Simulation summary

formula  system  theory  remark  result
Si(100)-(2×1) with two H per dimer, one on each dimer atom  reaction Si-H* + Ru(cymene)(chd) → Si-Ru(chd)(cymene·H)* (Ru(cymene)(chd) = (1,3-cyclohexadiene)(p-cymene)ruthenium), supercell area of 1.18 nm²  optB88-vdW//r2SCAN+rVV10  r2SCAN+rVV10 missed its lab check on barriers; a higher saddle may lie on the way; a lower path may exist; crowded by its periodic images  activation barrier from the adsorbed state 1.19 eV
α-cristobalite SiO2(101) with 4.9 single silanols per nm²  etch step (*CH2)(*O)2SiF + HF(g) → (*CH2)(*O)SiF2 + *OH (HF breaking the Si-O back bond; CH2 in place of one of the site's O neighbours), 1.63 nm² cell  HSE06-D3(BJ)//r2SCAN+rVV10  r2SCAN+rVV10 missed its lab check on barriers  activation energy from the adsorbed state 1.72 eV; barrier height relative to the separated reactants 1.03 eV; E_a,rev 0.79 eV